First-principles data

We ran LAK on r2SCAN geometries on InN (space group P6_3mc) doped with 4.5×10²⁰ cm⁻³ of C replacing 1.39% of the In atoms (periodic array of neutral dopants, undoped r2SCAN lattice, site symmetry m, no SOC) (remark: the same calculation in HSE06 missed its lab check) and found that its m_opt,∥c (undoped host, RBA, matched electron concentration) is 0.307 m0 and its optical effective mass for E ⊥ c (pure host, rigid bands, equal electron count) is 0.334 m0.